DFT results

4H-carborundum, complex of a Si vacancy and P at the Si position, 4H polytype, charge -3, Cs symmetry, atom: the defect's P, with 4 C as neighbours | DFT (r2SCAN) (remark: the defect has a further local mode, which wasn't calculated) | Einstein frequency along the stiffest axis (all other atoms fixed): 592 cm⁻¹ | Einstein wavenumber along the intermediate principal axis (all other atoms fixed): 498 cm⁻¹ | ν̃_E (softest axis, all other atoms fixed): 467 cm⁻¹